DFT results

Q: What does DFT-PBEsol give for Ti₂CSb (space group P6₃/mmc)?
A: The volume is 15 Å³ per atom.

Q: What does DFT-HSE06 give for Ni₅Co₇ (space group Pmm2) (uniaxial strain ε = +3% along [001]) (remark: doubtful)?
A: The volume is 12 Å³ per atom.

Task: estimate the DFT-PBEsol result for Co₅WTa₂ (space group Pmmm) (under 4 GPa).
Answer: volume 12 Å³ per atom

Task: estimate the DFT-r2SCAN result for ordered ZnTe₀.₂₅S₀.₂₅Se₀.₅ (space group P1).
Answer: volume 23 Å³ per atom

Q: What does DFT-r2SCAN give for Mn₆S₄SeTe (space group Cm) (remark: not the ground state)?
A: The volume is 24 Å³ per atom.

Task: estimate the DFT-PBEsol result for TlScSe₂O₈ (space group P3̄m1).
Answer: volume 17 Å³ per atom

Q: What does SevenNet-0 (machine-learned potential) give for IrHgF₆ (space group R3̄)?
A: The volume is 15 Å³ per atom.

Q: What does DFT-r2SCAN give for PbMnSb₂O₈ (space group Cmmm)?
A: The volume is 13 Å³ per atom.

Task: estimate the r²SCAN+D3(BJ) result for C₆H₃I₂NSe₃ (space group P1̄).
Answer: volume 18 Å³ per atom

Q: What does DFT-PBEsol give for sodium hydrogen sulfide (NaHS) (space group P2₁/m)?
A: The volume is 17 Å³ per atom.

Q: What does MS-PBEl give for Be₂MgS₃ (space group Cc)?
A: The volume is 17 Å³ per atom.

Q: What does MACE-MPA-0+D3(BJ) (machine-learned potential) give for HgBaKSb (space group F4̄3m)?
A: The volume is 34 Å³ per atom.

Q: What does rev-vdW-DF2 give for AlBN₂ (space group Pmm2)?
A: The volume is 11 Å³ per atom.

Task: estimate the DFT-HSE06 result for Nb4AlSn (space group I422).
Answer: volume 18 Å³ per atom

Q: What does DFT-HSE06 give for ZrCa₂O₄ (space group I4/mmm)?
A: The volume is 14 Å³ per atom.

Q: What does DFT-PBEsol give for CuCoP (space group F4̄3m)?
A: The volume is 12 Å³ per atom.